Calculated properties

a single F adatom on Rh(111) / transition-state theory on RPBE with PBEsol's prefactor (remark: the same calculation in r2SCAN+rVV10 missed its lab check on barriers; only a scale, as the barrier is under 3 kT) / hopping rate per path in the easiest direction at 25 °C 6.2e+11 s⁻¹ / hopping rate per path in the easiest direction at 100 °C 1e+12 s⁻¹ / hopping rate per path in the easiest direction at 250 °C 1.8e+12 s⁻¹ / hopping rate per path in the easiest direction at 400 °C 2.5e+12 s⁻¹
a-In-Ga-O (cation ratio In:Ga = 1:5), Ga atom (neighbours O at 1.86, 1.89 and 1.93 Å; H at 1.53 Å; nearest metal Ga at 3.12 Å; 1.53 Å from the defect) at interstitial H (charge -1; as H on metal; nearest metals Ga at 1.5 Å, Ga at 2.7 Å, Ga at 2.8 Å, Ga at 2.9 Å and Ga at 3.1 Å) / LAK on r2SCAN geometries (remark: such values missed their lab check; a learned potential made the glass; usually not the lowest form at this charge) / NQCC C_Q for Ga-71 -29.1 MHz / EFG asymmetry parameter η 0.33
product complex of the gas-phase protolysis Ir(acac)3 + HI → Ir(acac)2I + Hacac, singlet; Hacac: acetylacetone (enol), acac: acetylacetonate / ωB97X-D3(BJ) / distance between the H and O atoms that become bonded in the reaction 0.99 Å / bond order (Mayer) of the H–O bond formed on going from reactants to products 0.90
elemental silicon-I, platinum–antimony complex (Pt_Si–Sb_Si), M_tot = 0 μ_B at q = +1, M_tot = 1 μ_B at q = 0 / DD-r2SCAN (remark: from an extrapolated curve; such barriers missed their lab check, and real ones can be far lower) / classical electron-capture energy barrier from the crossing of the configuration-coordinate curves, initial charge +1 0.50 eV / classical hole trapping barrier from configuration-coordinate potential energy curves, defect charge 0 before capture 0.25 eV
interstitial O at the Σ5 (210)[001] symmetric tilt grain boundary in fcc Cu, one O atom per 0.14 nm² of boundary, pulled along its normal at 0 K with the lateral lattice held, 30-site bicrystal 3.6 Å across at its narrowest with boundaries 12 Å apart, strain counted from the clean bicrystal's length, tension positive / r2SCAN meta-GGA (remark: not fully relaxed; a rearranged structure's, as it has already given way in part) / tensile stress at 30.75% strain 9.8 GPa / tensile stress at 31.5% strain 9.9 GPa / tensile stress at 33% strain 10.5 GPa
aqueous hydrolysis of the germanium model compound GeH2(GeH3)-GeH3 at the Ge-Ge bond, no additional explicit H2O molecules, 1 mol/L etchant, direct route without an adduct / DLPNO-CCSD(T)/CBS//B3LYP-D4 plus ωB97M-V/SMD solvation (remark: this method missed its lab check; the change with temperature is unreliable; ωB97M-V's barriers for Ge and SiGe are far above those from measured etch rates) / log10 of the reaction rate per bond in 1/s from the Eyring equation for pure water at 80 °C -19.1 / log10 of the reaction rate per bond in 1/s from the Eyring equation for pure water at 160 °C -13.9
B3 aluminum monophosphide, substitutional lanthanum impurity at the aluminum site (La_Al), charge state q = 0 / HSE06 (partly with r2SCAN force constants) + T-matrix (remark: not checked against measurements; from a small supercell, whose images affect the defect strongly) / f_res,min from the phonon scattering phase shifts, sharp or broad resonance 1.3 THz
m-hafnium dioxide, indium–indium complex (In_Hf–In_Hf), charge -1, spin 1/2, about C1 symmetry, nucleus: Hf with 7 O at 2.04 to 2.22 Å, 2.12 Å from the atom with the most spin / HSE06 hybrid DFT (remark: this charge is never the stable one; the isotropic part lacks core polarization) / principal component of A(¹⁷⁷Hf) with the smallest absolute value -18.9 MHz / ¹⁷⁷Hf principal hyperfine coupling constant (middle by magnitude) -19.8 MHz / ¹⁷⁷Hf HFC principal value Aii (greatest in magnitude) -21.7 MHz
In-Ga-Zn oxide (amorphous, 2:1:2 metal atomic ratio), O atom (bonded to 2 In, 1 Ga and 1 Zn; 3.91 Å from the defect) at interstitial H (charge +1; as a hydroxyl; nearest metals In at 2.6 Å, Zn at 2.7 Å, In at 2.7 Å, Ga at 2.7 Å and In at 3.0 Å) / r2SCAN meta-GGA (remark: not checked against measurements; a learned potential made the glass; without the cell's charged background, about 0.2 eV higher per unit of positive charge; with the core hole its sign may differ) / initial-state contribution to the O 1s binding energy shift from the average over O atoms in the defect-free film -0.07 eV / initial-state contribution to the O 1s binding energy shift, referenced to the same atom with no defect present 0.12 eV
adsorbate-free Ta (110) facet, S atom (bonded to 4 Ta of the surface) of reacted H2S (split into S (on Ta) and 2 × H (on Ta)), at a coverage of 0.81/nm² / RPBE ΔSCF on r2SCAN+rVV10 geometries (remark: other products may be lower) / S 2p3/2 core-level binding energy (CLBE, Fermi-level reference, aligned to one measured peak) 161.55 eV
interstitial molecular N2 in amorphous In-Ga-Zn-O with In:Ga:Zn of 4:1:1, mean over sites beside voids / DD-PBE0 + transition-state theory with r2SCAN prefactors (remark: a learned potential made the glass; not checked against measurements; a lower hop is often missed; one hop doesn't show how mobile it is) / common logarithm of the N2 jump rate over the lowest barrier, per second, 100 °C, charge state 0 -13.6 / common logarithm of the N2 jump rate over the lowest barrier, per second, 250 °C, charge state 0 -6.1 / common logarithm of the N2 jump rate over the lowest barrier, per second, 400 °C, charge state 0 -2.0
In-Ga-Zn oxide (amorphous, 1:4:1 metal atomic ratio), Ga atom (bonded to 5 O; 2.92 Å from the defect) at an O vacancy holding one H (charge +1; as H on metal; the missing O was bonded to 2 Ga; nearest metals Ga at 1.8 Å, Ga at 2.4 Å, Zn at 2.7 Å, Ga at 2.9 Å and Zn at 3.0 Å) / r2SCAN meta-GGA (remark: such values missed their lab check; a learned potential made the glass) / NQCC C_Q for Ga-71 -28.7 MHz / EFG asymmetry parameter η 0.84
the reaction HI* → H* + I* on Al/Co-terminated CoAl(110) precovered with 3.3 I per nm², 0.91 nm² cell / rev-vdW-DF2 (remark: this method missed its lab check on clean surfaces' barriers; the saddle is mainly another motion than the bond's breaking) / forward activation barrier from the adsorbed reactant 0.02 eV / reverse barrier height, Eb,rev, from products at infinite separation on the surface 2.47 eV
tetragonal (P42/nmc) Hf0.5Zr0.5O2 with Sc on 12.5% of the cation sites and Mo on 6.25% of the cation sites, stress-free, one quasi-random Hf13Zr13Sc4Mo2O64 cell / r2SCAN+rVV10 / V per cation 33.21 Å^3
amorphous InGaZnO4 with 6.9 OH per nm², band of the symmetric Mo-O stretch of O bonded to Ga and Mo (mixed with the Ga-O stretch of O bonded to Ga and Mo; one mode per cell) at the reacting site after the step O-H* + O-MoO2Cl* → (O)2MoO2* + HCl (earlier: MoO2Cl2 binds at O-H and loses Cl as HCl), 1.2 nm² cell / DFT (PBEsol) (remark: such values missed their lab check in r2SCAN+rVV10; one small patch, and a learned potential made the glass; the product may have lower forms) / harmonic vibrational frequency 816 1/cm
bare m-ZrO2(001) surface, ordered monolayer of the amine C18H39N (R-NH2 → RNH2*, R = octadecyl), surface density 3.73 molecules per nm², 1 in each cell / rev-vdW-DF2 / number of gauche defects in the tails 0 per cell / average number of bonds anchoring the adsorbate to the surface 1 per molecule / N(molecule)–Zr(surface) bond length 2.40 Å
B4 Al0.75Sc0.25N with 2.08% P occupancy of the anion site, 0 GPa, one Al36Sc12PN47 quasirandom supercell, lowest of the unconstrained ferroelectric switching paths found, 48 formula units / r2SCAN meta-GGA (remark: not checked against measurements) / ΔEsw (switching barrier) 64.7 meV per formula unit
ordered Ga0.75Al0.25P (space group No. 215), substitutional chromium impurity at the aluminum site (Cr_Al), ordered alloy / DD-RSH-CAM (remark: less sure for a partly filled d or f shell; this method missed its lab check) / (+/0) thermodynamic transition level above the valence band edge 0.13 eV / (+/0) thermodynamic transition level below the conduction band edge 2.25 eV / (0/−) thermodynamic transition level above the valence band edge 0.98 eV / (0/−) thermodynamic transition level below the conduction band edge 1.40 eV
the reaction Hf(CH3O)(MeCp)2(CH3)(g) + 2 SiH4(g) → HfSi2(s) + cyclo[C(CH2)CHCHCHCH](g) + 7/2 C2H2(g) + CO(g) + 15/2 H2(g) / RPBE//rev-vdW-DF2 (remark: this method missed its lab check, putting depositions too far uphill) / ΔE_rxn (electronic) 11.76 eV / ΔG at 200 °C with each gas at 1 bar 4.05 eV / ΔG at 300 °C with each gas at 1 bar 2.70 eV / ΔG at 400 °C with each gas at 1 bar 1.34 eV
amorphous ZrO2/amorphous Al2O3 heterostructure, Zr atom (bonded to 6 O at 2.01 to 2.18 Å; 2.7 Å from the defect's centre; 3.0 Å into the amorphous ZrO2 from the interface) at interstitial H (charge +1; 4.1 Å into the amorphous ZrO2 from the interface) in a stack / PBEsol ΔSCF on HSE06 geometries (remark: atoms' shifts narrowly missed their lab check; one small model of the interface) / Zr 3d binding energy shift with respect to the same atom without the defect 0.31 eV / Zr 3d ΔBE, initial-state part (with defect minus without, same atom) 0.30 eV / final-state component of the Zr 3d CLS vs. the same atom in the defect-free cell 0.01 eV
luzonite Ga0.75Al0.25As (space group No. 215), substitutional lanthanum impurity at the gallium site (La_Ga), ordered alloy / DD-RSH-CAM / single stable charge state of the dopant 0.00 e
the aqueous equilibrium [Zr(OH)2(H2O)6]²⁺ + C2H4O2 ⇌ [Zr(C2H3O2)(OH)(H2O)5]²⁺ + 2 H2O, ligand, in any protonation state: acetate / r2SCAN-D4/SMD//B3LYP-D4 with no outer waters (remark: not checked against measurements, and ωB97M-V/SMD's mean absolute error on binding constants is 9.3 log units) / logarithm of the equilibrium constant (log_10 K) at 25 °C 4.5
P63mc 4H-SiC with 6.25% S occupancy of the Si sublattice (3.0×10²¹ cm⁻³), periodic supercell, dopant charge state q = 0, k site next to 4 C, undoped r2SCAN cell parameters, site point group Cs, SOC not included / r2SCAN meta-GGA (remark: not checked against measurements; other states lie between the host-like edges) / computed doping-induced change in the separation of the host-like conduction and valence band edges -0.063 eV
fluorite calcium difluoride, vacancy–vacancy complex (V_F–V_F), lowest-energy configuration for each charge state / HSE06 hybrid DFT (remark: the supercell may bias an open shell's anisotropy; not checked against measurements) / algebraically smallest eigenvalue of Pij, the elastic dipole tensor, in the +1 charge state with EF at the valence-band edge (positive if the crystal expands) 0.7 eV / elastic dipole P_mid (intermediate eigenvalue, positive for outward expansion of the crystal), charge +1, EF = VBM 0.8 eV / P_max(q = +1, EF = E_VBM), largest eigenvalue of the elastic dipole tensor (positive = expansion) 1.1 eV
In-Ga-Zn oxide (amorphous, 1:2:1 metal atomic ratio), O atom (bonded to 1 In, 1 Ga and 1 Zn; 3.43 Å from the defect) at an O vacancy holding one H (charge -1; as H on metal; the missing O was bonded to 2 In and 1 Ga; nearest metals Zn at 1.6 Å, Ga at 1.7 Å, In at 2.3 Å, In at 2.5 Å and In at 3.7 Å) / r2SCAN meta-GGA (remark: such values missed their lab check; a learned potential made the glass; metals trap two of the electrons, and in HSE06 such forms are almost never as stable as charge +1) / nuclear quadrupole coupling constant C_Q of ¹⁷O 4.82 MHz / EFG asymmetry parameter η 0.45
single Cu adatom on Al(111) with Ru in a quarter of its top layer / r2SCAN+rVV10 (remark: not checked against measurements; the adatom is metastable, as it's lower once it enters or rearranges the surface; a lower route may have been missed; the adatom is partly embedded, or the surface buckles under it; the added element's arrangement is assumed) / activation energy for adatom exchange with a surface atom 0.412 eV
gaseous InEt3, name: triethylindium / binary-encounter-Bethe (BEB) theory on G0W0 levels//ωB97X-D3(BJ) (remark: not checked against measurements) / total EI cross section (70 eV) 23.7 Å² / total EI cross section (100 eV) 22.9 Å² / total EI cross section (200 eV) 18.1 Å² / total EI cross section (500 eV) 10.7 Å² / total EI cross section (1000 eV) 6.50 Å²
transition state of the gas-phase reaction HfCpCl3 + Si(OCH3)(OSiH3)3 → Hf(CH3O)Cl3 + Si(OSiH3)3(cyclo[CHCHCHCHCH]), singlet path; second reactant: a molecular model of a methoxy group; surface modeled: silica / ωB97X-D3(BJ) (remark: another of the model's groups binds in the highest saddle, which may lie too low) / absolute value of the imaginary frequency 120 1/cm / MBO of the extra Hf–O bond between the two reactants 0.30 / r(C–Si) for the extra bond linking the two reactants 2.67 Å / MBO of the extra C–Si bond between the two reactants 0.23 / Σq_Hirshfeld (atoms of reactant 1) -0.20 e
In-Ga-Zn oxide (amorphous, 5:1:3 metal atomic ratio), O atom (bonded to 3 In and 1 Zn; 3.00 Å from the defect) at two interstitial H from a split H2 (charge 0; as one H on metal and a hydroxyl; the metals nearest to either H are Zn at 1.7 Å, Zn at 2.0 Å, In at 2.5 Å, In at 2.6 Å and In at 2.6 Å) / LAK on r2SCAN geometries (remark: such values missed their lab check; a learned potential made the glass) / nuclear quadrupole coupling constant C_Q of ¹⁷O 2.15 MHz
O vacancy near the a-Al2O3/SnO(001) interface, 2.8 Å into the SnO from interface 2, site bonded to 4 Sn / HISS (remark: one site in one model; one charge is only metastable; not converged with the cell's size; the same calculation in HSE06 missed its lab check) / defect transition level (+2/+1) above EV of SnO -0.13 eV
reaction MoCp2Cl2(g) + 2 AlH3(N(CH3)3)(g) → Mo(s) + 2 AlCl(g) + 2 N(CH3)3(g) + 5/2 CH2CHCCH(g) + 3 H2(g) / rev-vdW-DF2 (remark: this method missed its lab check, putting depositions too far uphill) / ΔE_rxn (electronic) 7.27 eV / ΔG at 200 °C with each gas at 1 bar 1.81 eV / ΔG at 300 °C with each gas at 1 bar 0.77 eV / ΔG at 400 °C with each gas at 1 bar -0.27 eV
amorphous Ga-Zn oxide (Ga:Zn = 2:1), Zn atom (bonded to 4 O; 2.69 Å from the defect) at interstitial H (charge -1; as a hydroxyl; nearest metals Ga at 2.4 Å, Zn at 2.7 Å, Ga at 2.8 Å, Ga at 3.0 Å and Ga at 3.0 Å) / HSE06 on r2SCAN geometries (remark: such values missed their lab check; a learned potential made the glass; metals trap two of the electrons) / ⁶⁷Zn quadrupole coupling constant (C_Q) 22.7 MHz